Calculated properties

ScZrRu2 in Fm-3m, (211) slab / r2SCAN / surface energy γ: 2.46 J m-2
YNiGa3Ge in I4mm, (116) slab, NM calculation / r2SCAN / surface energy γ: 1.00 J m-2
CaBe2(NH3)2F6 in P-3, (10-10) slab / r²SCAN+rVV10 / surface energy γ: 0.62 J m-2
WPt4 in I4/m, (231) surface / r2SCAN / surface energy γ: 2.22 J m-2
Ta4PtZn2 in P6222, (10-12) surface / r2SCAN / surface energy γ: 2.50 J m-2
Ni4B3 in P21/c, (10-2) slab, NM calculation / r2SCAN / surface energy γ: 2.22 J m-2
ZrP2 in C2/m, (10-1) surface / r2SCAN / surface energy γ: 0.77 J m-2
Bi5Se8 in R-3m, (0001) slab / r²SCAN+rVV10 / surface energy γ: 0.15 J m-2
NaAg2MgZnGa3S8 in P2, (101) slab / r2SCAN / surface energy γ: 0.51 J m-2
TiTcSi in P-62m, (20-21) surface / LDA / surface energy γ: 3.00 J m-2
LaCu3Se3 in Pnma, (110) slab / r²SCAN+rVV10 / surface energy γ: 0.67 J m-2
Fe5GeSi2 in Cmcm, (011) slab / r2SCAN / surface energy γ: 1.71 J m-2
La12Cu11Sb16 in P-4, (211) surface / r2SCAN / surface energy γ: 0.97 J m-2
HgAl4 in Cmcm, (010) slab / r2SCAN / surface energy γ: 0.29 J m-2
Ni3ZnN in Pm-3m, (310) surface, no spin / r2SCAN / surface energy γ: 1.81 J m-2
RuNbO4 in P21/c, (110) surface / r2SCAN / surface energy γ: 1.32 J m-2